Simulation summary

ωB97M-V//ωB97X-D3(BJ) run on electron-induced cleavage of a free Ir(PF3)4 molecule into neutral Ir(PF3)3, the PF3⁺ fragment ion and 2 outgoing electrons (remark: not checked against measurements) finished: thermochemical onset at 0 K = 13.15 eV
CCSD(T)//ωB97X-D3(BJ) run on gas-phase dissociative electron attachment e⁻ + SeCl(OEt) → Se(OEt) + Cl⁻ (remark: not checked against measurements) finished: thermochemical onset at 0 K = -0.89 eV